DFT results

Q: What does r2SCAN give for YPdGe2 in R-3m?
A: The closest Pd–Ge contact distance is 2.56 angstrom and the closest Y–Ge contact distance is 2.94 angstrom.